Calculated properties

When intermetallic NdAu2Al2 (P4/nmm) is calculated with DFT-r2SCAN, the interband ε2 (3 eV) is 10 and the interband ε2 (5 eV) is 8.2.

When intermetallic Y2MgSn (P4/mmm) is calculated with DFT-r2SCAN, the bulk modulus is 56 GPa.